Computed values

According to LDA on r2SCAN+rVV10 geometries, a free-standing (-101) film of 8 cation layers cut from monoclinic (P21/c) ZrO2 (with 3 HF taken up on each face per 35 Å² cell) (remark: not checked against measurements; sensitive to the arrangement of H) has an absolute vacuum-level difference between the two surfaces of 0.00 eV.
According to r2SCAN+rVV10, a substrate-free Hf0.5Zr0.5O2 film 8 cation layers thick, cut parallel to the (-101) plane of the monoclinic P21/c crystal (Hf/Zr alternating plane by plane, after adsorption of 3 HCl per side per 35 Å² cell) (remark: not checked against measurements; sensitive to the arrangement of H) has an absolute vacuum-level difference between the two surfaces of 0.01 eV and an ionisation energy minus that of the adsorbate-free film (taken from the bulk valence band edge, mean of both sides) of 1.74 eV.